r2SCAN+rVV10//rev-vdW-DF2 gives the SiH2Cl adsorbate on the CoSi(100) slab with mixed Co–Si termination and a pre-existing Cl adlayer of 8.5 atoms/nm² (periodic surface cell of 1.17 square nanometres) (remark: the same calculation in rev-vdW-DF2 missed its lab check on clean surfaces; the surface itself rearranges; the layer rearranges into a higher form than its reference, and a lower one may exist; the slab's lower magnetic state isn't used) a ΔE_f (vs. SiH4(g), HCl(g), H2(g)) of -0.68 eV and a shift in adsorption energy vs. the clean surface (positive if weaker) of 1.86 eV.
RPBE//rev-vdW-DF2 predicts that *AlH(CH3)I → *AlH(CH3) + *I on Al3Ti(110) (Al-terminated) (remark: this method puts whole depositions too far uphill) has a ΔE of reaction with adsorbates at infinite separation of 0.00 eV.
RPBE//r2SCAN+rVV10 gives the reaction HfCl4 → HfCl3* + Cl* on bare WC(0001), ending in W (0.88 nm² periodic slab model) (remark: not checked against measurements) a reaction energy to the adsorbed products, relative to the separated reactants of -0.82 eV.
PBEsol on rescaled r2SCAN geometries predicts that a free-standing 1.17 nm thick (001) film of WSi2 (space group I4/mmm) (9 atomic layers, both faces Si-terminated and cut 1.29 Å above the next W layer, 300 K, current along [110]) (remark: not checked against measurements) has a ballistic Landauer conductance per unit width at μ − E_F = -0.2 eV of 7.48 G₀/nm, a ballistic Landauer conductance per unit width at μ − E_F = -0.1 eV of 5.67 G₀/nm, a ballistic Landauer conductance per unit width at μ − E_F = +0.1 eV of 8.09 G₀/nm and a ballistic Landauer conductance per unit width at μ − E_F = +0.2 eV of 8.99 G₀/nm.
PBEsol ΔSCF on r2SCAN+rVV10 geometries predicts that an N atom (in C4H12NSi; bonded to 2 C and Si, and to Zr of the surface) of the adsorbed product of the step O-H* + SiH2(NEt2)2 → O-SiH2(NEt2)* + HNEt2 on surface-hydroxylated m-ZrO2(-111) (4.5 OH_br/nm²) (adsorbed at a surface density of 0.75 × 10¹⁴ per cm²) (remark: not checked against measurements; the product may have lower forms) has a core-level N 1s binding-energy shift (relative to N bonded to 2 C and Si in gaseous SiH2(NEt2)2) of -0.02 eV.
ωB97M-V//ωB97X-D3(BJ) predicts that the gas-phase dissociative electron attachment e⁻ + HfPh(OMe)3 → Hf(OMe)3 + Ph⁻ (remark: not checked against measurements) has a reaction threshold energy from thermochemistry at 0 K of 2.78 eV.
RPBE ΔSCF on r2SCAN+rVV10 geometries predicts that an F atom (bonded to Si; one of 2 alike) of intact adsorbed SiF2 on pristine iridium (111) substrate (adsorbed at a surface density of 0.98 × 10¹⁴ per cm²) (remark: its lab check passed, but had no case like this) has a F 1s binding energy (referenced to the Fermi level, calibrated to one measured line) of 684.96 eV.
r2SCAN+rVV10 on rescaled rev-vdW-DF2 geometries predicts that Nb in place of one Si atom 1.4 Å below the Si-terminated NiSi2(111) surface (remark: the same calculation in rev-vdW-DF2 missed its lab check on pure metals) has a Nb_Si defect formation energy with chemical potentials from solid Nb and solid Si of 1.15 eV and an impurity segregation energy, E(this site) − E(same site type 4.6 Å deep) of 0.28 eV.
RPBE//r2SCAN+rVV10 predicts that the reaction Y-O-H* + Hf(NMe2)4 → Y-O-Hf(NMe2)3* + HNMe2 (next cycle's ligand exchange; following O-H* + YCp3 → O-Y(C5H5)2* + CpH and then O-Y(C5H5)2* + H2O → O-Y(C5H5)(OH)* + CpH and then O-Y(C5H5)(OH)* + H2O → O-Y(OH)2* + CpH; the grafted Y is bonded to three O and one OH of the surface) on α-cristobalite SiO2(101) with single silanols (one OH per surface Si) at 4.9 per nm² (1.63 nm² simulation cell) (remark: r2SCAN+rVV10 missed its lab check on barriers; a barrierless path may exist; a lower path may exist; a surface group had already gained or lost an atom, unlike in the equation; the reference surface relaxed to a lower form; the starting fragment isn't quite the equation's) has an activation energy from the adsorbed state of 0.27 eV, a TS energy vs. separated reactants of 0.32 eV and a reverse barrier from the adsorbed products of 0.76 eV.
harmonic transition-state theory on rev-vdW-DF2 predicts that the dissociation of adsorbed SiH2Cl2 into adsorbed SiHCl2 and H on Si/Ti-terminated C54 TiSi2(131) (a < b < c setting) (remark: this method missed its lab check on barriers; it probably has a faster way to split) has a log10 of the forward rate constant in s⁻¹ at 200 °C of 12.5, a log10 of the forward rate constant in s⁻¹ at 300 °C of 12.4, a log10 of the forward rate constant in s⁻¹ at 400 °C of 12.4, a log10(k_rev/s⁻¹) at 300 °C, per site at unit coverages of 7.9 and a log₁₀ of the surface reaction probability per collision from the gas phase at 300 °C of 0.0.
r2SCAN+rVV10 predicts that an O atom (in CH3O; bonded to C, and to 3 Mo of the surface) of reacted Si(nPr)(OMe)3 (split into C5H13O2Si (on Mo) and CH3O (on Mo)) on pristine molybdenum (110) substrate (adsorbed at a surface density of 0.65 × 10¹⁴ per cm²) (remark: other products may be lower) has a r(O-C) of 1.44 Å, a minimum adsorbate–substrate bond length d(O–Mo) of 2.08 Å, a longest adsorbate–surface O–Mo bond of 2.26 Å and a vertical distance above the highest heavy atom of the adsorbate-free surface of 1.5 Å.
PW6B95-D3(BJ)//ωB97X-D3(BJ) gives the gas-phase reaction C6H5NH2 + Si(NH2)4 → NH3 + Si(NH2)3(NHC6H5) (second reactant: a molecular model of an amino group; surface modeled: silicon nitride) (remark: not checked against measurements) a Δ_rH(298 K) of -4.2 kJ mol⁻¹.
r2SCAN+rVV10 predicts that Be-substituted m-phase Hf0.5Zr0.5O2 (P21/c) with a Be cation fraction of 3.12% and a compensating O-vacancy fraction of 1.56% (Zr16Hf15BeO63 SQS supercell, one configuration, matched to the polar phase's (111) plane at +2% biaxial strain, own lowest-energy orientation) has an ECN(O) of 3.2 and an average first-shell bond length of O of 2.100 Å.
detailed balance with unit sticking on rev-vdW-DF2 predicts that CH3CHO on the (10-15) surface of ruthenium (remark: this method missed its lab check on binding energies) has a log10 of the desorption rate constant in s⁻¹ at 200 °C of -0.8, a log10 of the desorption rate constant in s⁻¹ at 300 °C of 2.4 and a log10 of the desorption rate constant in s⁻¹ at 400 °C of 4.7.
r2SCAN+rVV10 predicts that the reaction MoOCl4 → MoOCl3* + Cl* on Cu2O(100) slab with 5.6 bridge-bonded OH per nm² (native Cu oxide model) (1.43 nm² periodic slab model) (remark: this method missed its lab check on barriers; a spin crossing wasn't calculated) has an apparent activation energy relative to the separated reactants of -2.28 eV.
r2SCAN+rVV10//rev-vdW-DF2 predicts that the reaction Ir(Cp)* → Ir* + (Cp)* on Si-terminated IrSi(011) (axes b < a < c) (remark: the same calculation in rev-vdW-DF2 missed its lab check; a much lower path may exist; DFT didn't follow the whole path) has an activation barrier relative to the adsorbed reactant of 2.18 eV.
r2SCAN+rVV10 with HSE06 band edges gives Se-site Sn in 2H-WSe2 an acceptor ionization energy (0/−) of 0.66 eV, a transition level ε(0/−) measured down from the CBM of 0.85 eV, a transition level ε(−/2−) measured from the VBM of 1.08 eV and a transition level ε(−/2−) measured down from the CBM of 0.42 eV.
r2SCAN predicts that an O atom (bonded to 4 Zn; to 1 In and 3 Zn without the defect; 1.86 Å from the defect) at an O vacancy holding one H (charge +1; as H on metal; the missing O was bonded to 1 In and 4 Zn; nearest metals Zn at 1.8 Å, Zn at 2.2 Å, In at 2.2 Å, Zn at 2.6 Å and Zn at 2.7 Å) in a-InZnO (In:Zn = 1:5) (remark: not checked against measurements; a learned potential made the glass; without the cell's charged background, about 0.2 eV higher per unit of positive charge; with the core hole its sign may differ) has an initial-state O 1s core-level binding energy shift relative to the O average in the defect-free film of 0.01 eV and an O 1s BE shift (initial state only, same atom, defective minus pristine) of 0.29 eV.
HSE06 on r2SCAN geometries gives an O atom (bonded to 2 In, 1 Ga and 1 Zn at 1.83 to 2.54 Å) in low-density amorphous InGaZnO4 (5.24 g/cm³) (melt-quench model no. 5, without defects) (remark: such values missed their lab check; a learned potential made the glass; the sign means little, as η is near 1) an electric quadrupole coupling constant C_Q of the O-17 nucleus of 2.32 MHz.
transition-state theory on HSE06-D3(BJ)//r2SCAN+rVV10 gives the reaction MoCl5 → MoCl4* + Cl* at a full inhibitor layer of (dimethylamino)trimethylsilane (bound by SiMe3(NMe2) + H* → SiC3H9* + C2H7N; 2.7 per nm²), less one molecule per cell, on amorphous WO3 surface bearing 4.1 OH groups per square nanometer, a model of the native oxide on W metal (1.46 nm² periodic slab, gas held at 10 Pa) (remark: not checked against measurements; from a constrained structure, not a true saddle; one patch of a glass that a learned potential made; with estimated vibrations) a k_B T² d ln k/dT for the reaction from the adsorbed state at 400 °C of 0.35 eV, a log10 k_fwd (k_fwd in s⁻¹, adsorbed reactant) at 400 °C of 10.6, a common logarithm of the rate coefficient for the reverse process (per second) at 400 °C of 10.4 and a log10 of the site-normalized forward reaction rate in s⁻¹ at 400 °C, treating the reaction as irreversible of 3.8.
rev-vdW-DF2 gives the band of the rock of CH3 bonded to N (mixed with the antisymmetric N-C stretch of CH3 bonded to N; the 3rd highest in wavenumber of 3 such; one mode per cell) at the reacting site after the step Ge-H* + SiMe3(NMe2) → Ge-NMe2* + SiHMe3 on Ge(100)-(2×1), with one H on each dimer atom (1.3 nm² cell) (remark: not checked against measurements; the product may have lower forms) an infrared band strength per cell for out-of-plane polarisation of 0.3 km/mol.
r2SCAN-D4//ωB97X-D3(BJ) gives gaseous SnMe3(dmae) (name: (2-dimethylaminoethoxo)trimethyltin) (remark: not checked against measurements) a vertical ionisation energy (VIE) of 7.68 eV and an IP_ad of 6.84 eV.
RPBE//r2SCAN+rVV10 predicts that the reaction InCl3(TMEDA)* + 3 H* (on O) → In vacancy holding 3 H + InCl3(TMEDA)(g) (TMEDA = tetramethylethylenediamine) at a top In atom (originally bonded to 5 O) on bare bixbyite-type In2O3(111) (in-plane supercell area: 1.78 nm2) (remark: not checked against measurements; a state may be metastable; the last uptake includes an O atom's return to its site) has a desorption energy of the volatile etch product of 0.60 eV.
r2SCAN gives an O atom (of a hydroxyl; neighbours Ga at 1.90 Å (which has 4 O), Zn at 2.06 Å (4 O), Zn at 2.24 Å (5 O); H at 1.008 Å; 1.01 Å from the defect) at interstitial H (charge -1; as a hydroxyl; nearest metals Zn at 2.3 Å, Ga at 2.5 Å, Ga at 2.5 Å, Zn at 2.6 Å and Zn at 2.8 Å) in In-Ga-Zn oxide (amorphous, 2:1:2 metal atomic ratio) (remark: such values missed their lab check; a learned potential made the glass; metals trap two of the electrons, and in HSE06 such forms are almost never as stable as charge +1; the sign means little, as η is near 1) an electric quadrupole coupling constant C_Q of the O-17 nucleus of 4.00 MHz and a quadrupolar asymmetry parameter η_Q of 0.90.
scalar-relativistic r2SCAN predicts that an isolated Sn⁰–I⁰ atom pair (lowest-energy state found, separate α and β spatial orbitals) has an excess of α over β electrons at an interatomic distance of 1.5 Å of 1, an excess of α over β electrons at an interatomic distance of 1.6 Å of 1, an excess of α over β electrons at an interatomic distance of 1.8 Å of 1, an excess of α over β electrons at an interatomic distance of 2 Å of 1, an excess of α over β electrons at an interatomic distance of 2.2 Å of 1 and an excess of α over β electrons at an interatomic distance of 2.4 Å of 1.
transition-state theory on HSE06-D3(BJ)//r2SCAN+rVV10 predicts that the reaction Mg(C5H5)2(g) + H* → MgC5H5* + C5H6(g) (exchange with a surface group; the molecule's C atom bonds to the surface group's H atom, and the rest of the molecule stays on the surface) at a surface P atom on H:InP(001)-2×2 (one H per dimer, 1.39 nm² cell) (remark: not checked against measurements; the products lie above the transition state) has a log10 k (s⁻¹) for barrier crossing from the adsorbed state, 400 °C of 7.7, a log10 k (s⁻¹) for barrier crossing from the adsorbed state, 550 °C of 8.6 and a log10 k (s⁻¹) for barrier crossing from the adsorbed state, 700 °C of 9.2.
r2SCAN+rVV10 gives the reaction Si-N + HF → Si-F + H-N of one molecule with one Si-N bond in amorphous Si46N32C26H28 (SiCN:H, [H] = 21 at.%) (at one 1.81 Å bond picked for a low transition state, with the attacked Si bonded to 2 N and 2 C, and the leaving N to 3 Si at angles of 95° and 130° to the bond, at the transition state) (remark: the glass is a bond-switching model; the highest of 2 saddles) an imaginary-mode wavenumber with the rest of the host held rigid of 95 cm^-1, an internuclear distance r between the attacked silicon and the leaving nitrogen of 1.98 Å, a distance between the attacked Si and the F of the molecule of 2.55 Å, a d(F_molecule–H_transferred) of 1.60 Å and a d(N_leaving–H_transferred) of 1.05 Å.
PW6B95-D3(BJ)//ωB97X-D3(BJ) gives the gas-phase conversion of MoO2Br2 to MoO2(CH3O)Br via protonolysis by CH3OH with release of HBr (remark: the same calculation in ωB97M-V missed its lab check on activation energies) an activation enthalpy at 298 K relative to the separated reactants on the singlet surface of 36.8 kJ mol⁻¹.
ωB97M-V//ωB97X-D3(BJ) gives gas-phase negative ion formation via e⁻ + PtO2 → PtO + O⁻ (remark: not checked against measurements; unsure, as CCSD(T) disagrees) a reaction threshold energy from thermochemistry at 0 K of 2.87 eV.
rev-vdW-DF2 predicts that bulk solid Rh4F20 (molecular solid crystallizing in P21/c, primitive cell containing 2 formula units) (remark: the crystal's vibrations may need more k-points) has a lowest optical phonon frequency at Γ of 31 cm^-1.
r2SCAN + Boltzmann transport gives CrB-type NiB (remark: this method missed its lab check) an electrical resistivity due to phonon scattering at 373 K, current along a of 15.9 μΩ-cm, a ρ_b(373 K), phonon-limited of 12.7 μΩ-cm, a ρ_ph along the c axis at 373 K of 11.1 μΩ-cm and a ρ_ph,avg at 373 K (average over directions) of 12.9 μΩ-cm.
ωB97M-V//ωB97X-D3(BJ) predicts that the unimolecular decomposition Si(CF3)F⁻ → F⁻ + Si(CF3) in vacuum (remark: not checked against measurements) has a 0 K dissociation energy of 4.27 eV.